Simulation summary

crystal	space group	system	functional	remark	result
TaFeBa2O6	P4/mmm	+3% biaxial strain in the (001) plane, other dimensions held	DFT-PBE	not the ground state	mean distance to the nearest neighbour 2.196 Å; shortest distance from Ta to its first shell of neighbours 1.975 Å; longest distance from Ta to its first shell of neighbours 2.073 Å
Al9Ta2Ti	Fmmm	+1.5% biaxial strain in the (001) plane, other dimensions held	PET-OMat-S (machine-learned potential)	without LO-TO splitting	highest zone-center phonon 351 cm⁻¹
RuOS	Pmn2_1	-	DFT-PBEsol	-	calculated band gap 1.26 eV
GaBNSb	P3m1	-	MACE-MPA-0 (machine-learned potential)	-	formation energy 0.06 eV per atom